{"formula": "orthorhombic Zr₂WO₄(PO₄)₂", "xc": "r2SCAN meta-GGA", "principal component of the electric field gradient at the phosphorus site [×10²¹ V/m²]": 0.40, "(Vxx − Vyy)/Vzz at the P site": 0.88}
{"formula": "Bi4 Sr3 Zn2", "sg": "C2/m, No. 12", "xc": "r2SCAN+rVV10", "principal component of the electric field gradient at the zinc site [×10²¹ V/m²]": 1.16, "(Vxx − Vyy)/Vzz at the Zn site": 0.33, "Zn quadrupolar coupling constant CQ (absolute value) [MHz]": 3.43, "highest-frequency Zn NQR line [MHz]": 1.01}
{"formula": "Ba3 N4 W1", "sg": "Pmn2₁, No. 31", "xc": "r2SCAN meta-GGA", "principal component of the electric field gradient at the tungsten site [×10²¹ V/m²]": 15.6, "(Vxx − Vyy)/Vzz at the W site": 0.36}
{"formula": "Ag1 Au2 Sr1 Zn1", "sg": "I4̄m2, No. 119", "xc": "r2SCAN meta-GGA", "principal component of the electric field gradient at the strontium site [×10²¹ V/m²]": 3.96, "(Vxx − Vyy)/Vzz at the Sr site": 0.00, "Sr quadrupolar coupling constant CQ (absolute value) [MHz]": 29.2, "highest-frequency Sr NQR line [MHz]": 4.87, "principal component of the electric field gradient at the silver site [×10²¹ V/m²]": 0.44, "(Vxx − Vyy)/Vzz at the Ag site": 0.00}
{"formula": "La6 N1 Te5", "sg": "C2/m, No. 12", "xc": "r2SCAN+rVV10", "principal component of the electric field gradient at the nitrogen site [×10²¹ V/m²]": 1.31, "(Vxx − Vyy)/Vzz at the N site": 0.06, "N quadrupolar coupling constant CQ (absolute value) [MHz]": 0.648, "highest-frequency N NQR line [MHz]": 0.496}
{"formula": "CaPd3F9", "sg": "Cc", "xc": "r2SCAN meta-GGA", "principal component of the electric field gradient at the calcium site [×10²¹ V/m²]": -4.84, "(Vxx − Vyy)/Vzz at the Ca site": 0.44, "Ca quadrupolar coupling constant CQ (absolute value) [MHz]": 4.78, "highest-frequency Ca NQR line [MHz]": 1.00}
{"formula": "Ba2 Ge1 Pt1", "sg": "R3m, No. 160", "xc": "r2SCAN+rVV10", "principal component of the electric field gradient at the germanium site [×10²¹ V/m²]": -3.87, "(Vxx − Vyy)/Vzz at the Ge site": 0.00, "Ge quadrupolar coupling constant CQ (absolute value) [MHz]": 18.4, "highest-frequency Ge NQR line [MHz]": 3.06}
{"formula": "Li2 Na1 S4 U1", "sg": "I4̄m2, No. 119", "xc": "r2SCAN meta-GGA", "principal component of the electric field gradient at the sodium site [×10²¹ V/m²]": 0.42, "(Vxx − Vyy)/Vzz at the Na site": 0.00, "Na quadrupolar coupling constant CQ (absolute value) [MHz]": 1.05, "highest-frequency Na NQR line [MHz]": 0.526}